## underdense amorphous InGaZnO4 of density 4.75 g/cm³, In atom (bonded to 5 O and 1 H; to 6 O without the defect; 2.34 Å from the defect) at an O vacancy holding one H (charge +1; as H on metal; the missing O was bonded to 1 In, 2 Ga and 1 Zn; nearest metals Ga at 1.9 Å, Ga at 2.2 Å, In at 2.3 Å, Zn at 2.5 Å and Ga at 3.0 Å)
LAK on r2SCAN geometries results
remark: such values missed their lab check, which had only other elements; a learned potential made the glass; the sign means little, as η is near 1
C_Q (e²qQ/h) of ¹¹⁵In: 198 MHz